| formula | space group | system | functional | remark | result |
|---|---|---|---|---|---|
| uranium borocarbide(100) | Cmcm | 3.6 Å thick film | DFT (PBEsol) | - | γ_surf 2.74 J m⁻² |
| Be2SnPbPAs3 | P1 | - | HSE06 hybrid DFT | - | ΔH_mix relative to Be2Sn2PAs3 (C2) and Be2Pb2PAs3 (C2) 1.300 meV per atom |
| Sr2Ti2AsSbOF2 | I4mm | - | SevenNet-0 (machine-learned potential) | - | lowest zone-centre optic mode frequency (negative when imaginary) 68.87 cm-1 |
| α-BaCu2Se2(001) | - | 10.6 Å thick film | r2SCAN meta-GGA | - | γ_surf 0.63 J m⁻² |
| Cu3Au-type Ni3In | - | Au incorporated on the Ni sublattice, site fraction 1/24 | SevenNet-0 (machine-learned potential) | - | substitutional energy 0.10 eV |
| Ag5In4 | P-1 | (010) surface, 9.1 Å film | r2SCAN meta-GGA | - | average nearest-neighbor distance ⟨d_NN⟩ 2.882 Å; vertical distance between the film's topmost and bottommost nuclei 8.403 Å; min. internuclear distance 2.863 Å |
| Na2LaO6I | R-3 | N substituting for O, 1 in 18 | DFT (PBEsol) | - | total spin moment per cell 1 μB; maximum local spin moment 0.630 μB |
| K2MgGeSe4(001) | I-42m | 10.0 Å thick film | TM | - | conduction band minimum below the vacuum level 4.64 eV |
| Hg2SeTe(100) | P-4m2 | 11.2 Å thick film | HSE06 hybrid DFT | - | E_vac − E_VBM 5.40 eV |
| ZrTiTe4 | C2/m | - | vdW-DF3-opt2 | doubtful: it includes the strain energy of another functional's geometry | formation energy -0.80 eV per atom |
| Li2O | Fm-3m | Sb substituting for Li, 1 in 16 | r2SCAN meta-GGA | - | substitutional energy 6.25 eV |
| TaRu6Ga5(010) | Cmmm | 12.8 Å thick film | r2SCAN meta-GGA | - | γ_surf 1.94 J m⁻² |